| Compound | Space group | Case | Method | Remark | Energy relative to the P-3m1 order with 10% unlike pairs [meV/atom] |
|---|---|---|---|---|---|
| trigonal LuHBrI | P-3m1 | P-3m1 order with 25% unlike pairs | optPBE-vdW | doubtful: it includes the strain energy of another functional's geometry | 0.110 |